First-principles data

Task: estimate the optB88-vdW//rev-vdW-DF2 result for the surface reaction cyclo[C(C(CH)(CH3))CHCHC(CH3)CHCH](a) → cyclo[C(C(CH)(CH3))CHCHC(CH2)CHCH](a) + H(a) on the Ru(10-11) facet (remark: the same calculation in rev-vdW-DF2 missed its lab check).
Answer: Ea from the adsorbed reactant 0.35 eV

Task: estimate the HSE06 on r2SCAN geometries result for an O atom (bonded to 3 Ga; 3.94 Å from the defect) at an O vacancy (charge 0; the missing O was bonded to 2 Ga and 1 Zn; nearest metals Ga at 1.1 Å, Zn at 2.1 Å, Ga at 2.8 Å, Ga at 3.0 Å and Ga at 3.2 Å) in amorphous InGaZnO4 (remark: such values missed their lab check; a learned potential made the glass).
Answer: ¹⁷O QCC (C_Q) 6.48 MHz

Q: What does HISS give for V_O + H + F near the a-SiO2/a-InGaZnO4 interface (model 2) (2.3 Å into the amorphous InGaZnO4 from interface 1) (remark: one site in one model; shallow levels aren't counted)?
A: The charge state stable throughout the band gap of amorphous InGaZnO4 is 2 e.

Task: estimate the transition-state theory on r2SCAN+rVV10 result for the reaction N-H* + Ru(PhEt)(Et-chd) → N-Ru(Et-chd)(PhEt·H)* (Ru(PhEt)(Et-chd) = (1-ethyl-1,4-cyclohexadiene)(ethylbenzene)ruthenium) at a full inhibitor layer of acetic acid (bound by AcOH + NH2* → C2H3O2* + NH3; 4.3 per nm²) on a-Si3N4 with 4.3 NH2/nm² and 4.3 NH/nm² (1.16 nm² cell, gas at 10 Pa) (remark: not checked against measurements; crowded by its periodic images; its edge-sharing tetrahedra may be unusually reactive; one patch of a glass that a learned potential made; the product can fall back, so it assumes a further step that takes 1 s; the slab has a lower form; with estimated vibrations).
Answer: base-10 logarithm of the per-site net rate in s⁻¹ at 150 °C, assuming no competing reactions -38.0, base-10 logarithm of the per-site net rate in s⁻¹ at 250 °C, assuming no competing reactions -33.7 and base-10 logarithm of the per-site net rate in s⁻¹ at 350 °C, assuming no competing reactions -30.8

Q: What does ωB97M-V/SMD//B3LYP-D4 with no outer waters give for the aqueous conversion of [Fe(C6H5N3)(H2O)5]³⁺ (octahedral, sextet, ligand bound by 1 ring N, protonated at ring N) to [Fe(C6H6N3)(OH)(H2O)4]³⁺ (octahedral, sextet, ligand bound by 1 ring N, protonated at ring N ×2) (balanced by liquid water; ligand, in any protonation state: benzotriazole) (remark: not checked against measurements)?
A: The standard Gibbs energy change at 25 °C is 33.2 kJ/mol.

Q: What does HSE06 on r2SCAN+rVV10 geometries give for a free-standing (001) film of 6 cation layers cut from polar orthorhombic (Pca21) Hf0.5Zr0.5O2 (polar axis c, Hf and Zr in alternate planes, 1×2 cell, with 3 × (OH⁻ added on the positive face and H⁺ added on the negative face) per 53 Å² cell) (remark: not checked against measurements)?
A: The ΔE_bulk of the parent phase relative to the m-phase (P21/c) is 67.1 meV per cation.

Task: estimate the DD-RSH-CAM result for Ru on W's site in 2H-WS2 (P63/mmc) (remark: a lower state may be missing).
Answer: lowest stable net charge -1 e

Q: What does rev-vdW-DF2 give for the reaction TiF4(g) + 3 SiCl4(g) + 6 H2(g) → TiSi2(s) + SiF4(g) + 12 HCl(g) (remark: this method missed its lab check, putting depositions too far uphill)?
A: The electronic contribution to the reaction energy is 7.94 eV, the thermodynamic driving force as ΔG of reaction at 200 °C, each gas at 1 bar is 5.72 eV, the thermodynamic driving force as ΔG of reaction at 300 °C, each gas at 1 bar is 5.25 eV and the thermodynamic driving force as ΔG of reaction at 400 °C, each gas at 1 bar is 4.78 eV.